DFT results

Crystal & Symmetry & Case & Theory & Calculated energy band gap [eV] \\
\hline
TaInS$_{2}$Se$_{2}$ & Pm, monoclinic & +1% biaxial strain in the (100) plane & PBE+D3(BJ) & 0.2 \\
CdY$_{2}$P$_{2}$Br$_{2}$ & R3m, rhombohedral & - & DFT-r2SCAN & 0.8 \\